Computed values

| compound | space group | system | functional | remark | result |
|---|---|---|---|---|---|
| L12 Mg$_{3}$In | No. 221 | - | DFT-PBEsol | - | density of states within about 0.2 eV of the Fermi energy 0.410 states/eV per atom |
| SrMg$_{2}$Tl | No. 123 | - | DFT (LDA) | - | density of states within about 0.2 eV of the Fermi energy 0.555 states/eV per atom; Fermi velocity averaged over the Fermi surface 6.302 10⁵ m/s |
| CeB6 | Pm-3m | - | DFT (LDA) | doubtful | density of states within about 0.2 eV of the Fermi energy 0.984 states/eV per atom; spin polarisation in the vicinity of the Fermi level 92.16 % |
| NiZnN$_{2}$Cl$_{2}$ | No. 38 | pressure: 2 GPa | DFT-PBE | - | density of states within about 0.2 eV of the Fermi energy 0.421 states/eV per atom |
| Ga$_{4}$N$_{3}$P | No. 156 | - | DFT-PBE | - | density of states within about 0.2 eV of the Fermi energy 0.055 states/eV per atom |
| 2H-metallic silver | - | initial structure: hcp | DFT-PBE | - | density of states within about 0.2 eV of the Fermi energy 0.280 states/eV per atom; Fermi velocity averaged over the Fermi surface 13.18 10⁵ m/s |
| Ag$_{2}$ClI | No. 38 | - | DFT-PBE | doubtful | density of states within about 0.2 eV of the Fermi energy 0.027 states/eV per atom |
| WReO$_{6}$ | No. 123 | - | DFT-PBEsol | - | density of states within about 0.2 eV of the Fermi energy 0.170 states/eV per atom |